Calculations on the reaction Ir(EtCp)(cod)* → Ir(cod)* + (EtCp)* on Ir(211) precovered with 7.7 NH per nm² (1.82 nm² cell, cod: 1,5-cyclooctadiene) with harmonic transition-state theory on r²SCAN+rVV10//rev-vdW-DF2 (remark: the same calculation in rev-vdW-DF2 missed its lab check on clean surfaces' barriers; the saddle has no imaginary mode on a rigid slab; any barrier to entering the layer is left out; DFT didn't follow the whole path; may be too fast, as any rise to the separated fragments isn't counted) yield a common logarithm of the reaction probability per surface collision from the gas phase at 300 °C, layer blocking not included of -3.7. Calculations on CH₃CH(CH₃)OH(ads) → CH₃CH(CH₃)O(ads) + H(ads) on Ru(0001) at a CH₂CHCH₂ precoverage of 2.9 nm⁻² (1.02 nm² cell) with harmonic transition-state theory on RPBE//rev-vdW-DF2 (remark: any barrier to entering the layer is left out; may be too fast, as any rise to the separated fragments isn't counted) yield a common logarithm of the reaction probability per surface collision from the gas phase at 300 °C, layer blocking not included of -12.9. Calculations on *MoO₂I₂ → *MoOI₂ + *O on Mo(110) predosed with aluminum to 14.3 atoms nm⁻² (1.12 nm² cell) with harmonic transition-state theory on optB88-vdW//rev-vdW-DF2 (remark: the same calculation in rev-vdW-DF2 missed its lab check on clean surfaces' barriers; may be too fast, as any rise to the separated fragments isn't counted) yield a log10 of the fraction of gas-phase collisions with the surface that lead to reaction at 300 °C of 0.0. Calculations on the reaction Rh(MeCp)(chd)* → Rh(cyclo[C(CH2)CHCHCHCH])(chd)* + H* on Rh(211) precovered with 7.9 O per nm² (1.78 nm² cell, chd: 1,3-cyclohexadiene) with harmonic transition-state theory on RPBE//rev-vdW-DF2 (remark: the layer rearranges into a higher form than its reference, and a lower one may exist; may be too fast, as any rise to the separated fragments isn't counted) yield a common logarithm of the reaction probability per surface collision from the gas phase at 300 °C, layer blocking not included of -29.8. With harmonic transition-state theory on r²SCAN+rVV10//rev-vdW-DF2, we obtain for Ta(CH₃)₃Cl₂* → Ta(CH₂)(CH₃)₂Cl₂* + H* on I-precovered, Si-terminated TaSi₂(101̄2) (6.5 I/nm²) (1.53 nm² cell) (remark: the same calculation in rev-vdW-DF2 missed its lab check on clean surfaces' barriers; the surface itself rearranges; the layer rearranges into a higher form than its reference, and a lower one may exist; the search may have missed a lower arrangement of the layer; may be too fast, as any rise to the separated fragments isn't counted) a common logarithm of the reaction probability per surface collision from the gas phase at 300 °C, layer blocking not included of -22.1. With harmonic transition-state theory on rev-vdW-DF2, we obtain for the dissociation of SiHCl₃* into SiHCl₂* and Cl* on the Si-terminated (112) surface of tetragonal MoSi₂ precovered with 16.9 Si/nm² (1.24 nm² cell) (remark: this method missed its lab check on clean surfaces' barriers; the layer has a lower arrangement that the search missed; the surface itself rearranges; counts from the reactant's rearranged layer; the top may be too high, as its layer is in a higher form than the reactant's) a log10 of the fraction of gas-phase collisions with the surface that lead to reaction at 300 °C of -5.2. With harmonic transition-state theory on RPBE//rev-vdW-DF2, we obtain for the reaction ScCp2Cl* → ScCpCl* + (Cp)* on Al/Sc-terminated Al3Sc(111) precovered with 2.5 (Cp) per nm² (2.03 nm² cell) (remark: the path may rise further; a lower path may have been missed; only an estimate, as no saddle converged; may be too fast, as any rise to the separated fragments isn't counted; DFT didn't follow the whole path) a common logarithm of the reaction probability per surface collision from the gas phase at 300 °C, layer blocking not included of -21.4. Calculations on NbI₅* → NbI₄* + I* on Cl-precovered, Si-terminated NbSi₂(101̄2) (7.8 Cl/nm²) (1.53 nm² cell) with harmonic transition-state theory on optB88-vdW//rev-vdW-DF2 (remark: the same calculation in rev-vdW-DF2 missed its lab check on clean surfaces' barriers; the layer has a lower arrangement that the search missed; the surface itself rearranges; counts from the reactant's rearranged layer; the top may be too high, as its layer is in a higher form than the reactant's; any barrier to entering the layer is left out; no saddle, as the path falls straight to the products; may be too fast, as any rise to the separated fragments isn't counted) yield a common logarithm of the reaction probability per surface collision from the gas phase at 300 °C, layer blocking not included of 0.0.